{"formula": "the gas-phase reaction HfCp2Cl2 + cyclo[NHSiH2NHSiH2] → Hf(NHSiH2NHSiH2(cyclo[CHCHCHCHCH]))CpCl2", "case": "second reactant: a molecular model of a silazane ring of two Si; surface modeled: silicon nitride", "xc": "ωB97X-D3(BJ)", "remark": "a structure keeps a stray imaginary mode", "R_Si–N (reacting bond in reactant 2) [Å]": 1.73, "BO_Mayer(Si–N) of the reacting bond in reactant 2": 1.05, "Si Hirshfeld charge (reaction site, second reactant) [e]": 0.42}
{"formula": "Pbcn HfO₂ (101) slab in vacuum (5 cation layers)", "case": "indexed with a = 4.9 Å, b = 5.7 Å, c = 5.2 Å, no adsorbates", "xc": "r2SCAN+rVV10", "remark": "not checked against measurements", "bond length averaged over cation layer 1 as counted from each of the two surfaces [Å]": 2.043, "bond length averaged over cation layer 2 as counted from each of the two surfaces [Å]": 2.088, "bond length averaged over cation layer 3 as counted from each of the two surfaces [Å]": 2.070}
{"formula": "adsorbate-free Ir (111) facet", "case": "Cl atom (bonded to Si, and to Ir of the surface; one of 3 alike) of intact adsorbed SiCl4, adsorption density 0.98 nm⁻²", "xc": "PBEsol ΔSCF on r2SCAN+rVV10 geometries", "remark": "its lab check passed, but had no case like this; at best metastable, as a reacted form is lower", "BE(Cl 2p3/2) relative to the Fermi edge with single-line experimental calibration [eV]": 198.40}
{"formula": "bond scission in CHNH₂* to give NH₂* and CH* on a β-Mo₂N(001) slab terminated by Mo and N atoms", "xc": "rev-vdW-DF2", "dTS(C-N), breaking bond [Å]": 1.90, "magnitude of the imaginary vibrational wavenumber at the saddle point, slab kept rigid [cm^-1]": 485, "q_ads(TS), net Bader charge [e]": -0.94, "ΔZPE‡ (forward) [eV]": -0.10}